First-principles data

[GGA-PBEsol] Co2FePt5 [Cmmm]: volumetric mass density = 17.49 g/cc, average nearest-neighbour interatomic distance = 2.638 Å, unit cell dimension a = 7.562 Å, cell length b = 7.624 Å, c-axis lattice parameter = 3.785 Å, average of the 12 shortest interatomic distances from the Pt site = 2.687 Å
[r2SCAN+D3(BJ)] ordered Mg0.5Cd0.5Sn2O3 [Pm], under biaxial strain of +2% in the (001) plane, other dimensions fixed: strain energy = 3.481 meV/atom, average in-plane normal stress (+ tensile, − compressive) = 1.786 GPa
[r²SCAN] CoFe3Mn2 [Cmmm]: density of states N(E) averaged over approximately EF ± 0.2 eV = 0.764 states/eV per atom, electron spin polarization in an energy window around EF = -33.15 %, maximum site-projected spin moment = 3.131 Bohr magnetons
[DFT-LDA] AgGe2Zr [P4/nmm] (remark: doubtful): density of states N(E) averaged over approximately EF ± 0.2 eV = 0.439 states/eV per atom
[r²SCAN] Au2InY2 [P4/mbm]: ΔEf = -0.93 eV per atom
[HSE] BaCuZn3 [Pm-3m]: density of states N(E) averaged over approximately EF ± 0.2 eV = 0.519 states/eV per atom, polycrystalline shear modulus in the Voigt-Reuss-Hill approximation = 24.34 GPa, Hill Young's modulus EH = 61.54 GPa, stiffness matrix element C11 = 115.4 GPa, stiffness matrix element C12 = 7.61 GPa, stiffness matrix element C44 = 13.35 GPa
[HSE] Mg6Ir2Ag [P-3m1]: ΔEf = -0.28 eV per atom
[optB88-vdW] NbSi6V2 [C222]: density of states N(E) averaged over approximately EF ± 0.2 eV = 0.499 states/eV per atom
[r2SCAN+D3(BJ)] HfSe4Sn [P-3m1], (0001) plane strained biaxially by -1%: calculated Eg = 0.67 eV
[r2SCAN+D3(BJ)] CdClI [P21/m], ε_[001] = +1.2%, uniaxial: conduction-band effective mass = 0.33 m0
[HSE] K2O6RuTa [Fm-3m] (remark: not the ground state): maximum site-projected spin moment = 2.046 Bohr magnetons
[r²SCAN] NbCo2 [P63/mmc], -1.5% uniaxial strain along [0001], other dimensions held: density of states N(E) averaged over approximately EF ± 0.4 eV = 1.307 states/eV per atom, electron spin polarization in an energy window around EF = -11.92 %, maximum site-projected spin moment = 1.486 Bohr magnetons
[DFT-LDA] In2Se3S2 [Cm] (remark: doubtful): directionally averaged hole effective mass (harmonic mean) = 0.531 m0
[PET-OMAD-S (machine-learned potential)] CdPb3S2Se2 [R3m]: minimum optical phonon frequency ω_min at the Γ point (imaginary modes negative) = 38.03 cm^-1
[PET-OMat-S (machine-learned potential)] C2GaMo3 [P63/mmc]: bulk elastic modulus = 200 GPa
[GGA-PBEsol] ordered Ta0.5Nb0.5W0.5Mo0.5 [P4222]: longitudinal wave velocity of the polycrystalline aggregate = 5.098 km s⁻¹, transverse sound velocity vt of the polycrystalline aggregate = 2.501 km s⁻¹, θD from elastic constants = 329.1 K
[HSE] ordered Sn0.375Ge0.25Si0.375 [P3m1]: calculated Eg = 0.00 eV
[SevenNet-l3i5 (machine-learned potential)] SeTe3Zr [Ama2] (remark: without LO-TO splitting): top zone-centre optical mode = 181 cm^-1
[r2SCAN+D3(BJ)] C8H9N3O2Se2 [P-1], in the C8H9N3O2S2 lattice: bulk elastic modulus = 22 GPa
[evGW0@r2SCAN] CF4 phase II, (001) plane strained biaxially by +1%: calculated minimum vertical band gap = 15.23 eV
[rSCAN] post-aragonite CCaO3, at a pressure of 8 GPa: calculated Eg = 4.93 eV
[HSE06+D3(BJ)] HfSSe [C2/m], at a pressure of 1.5 GPa: calculated minimum vertical band gap = 1.372 eV
[MACE-MPA-0 (machine-learned potential)] Li2O3Sn [Cmc21]: ΔEf = -1.90 eV per atom
[DD-PBE0] C16H22Br6F2Sb2Sn [P-1]: calculated Eg = 3.47 eV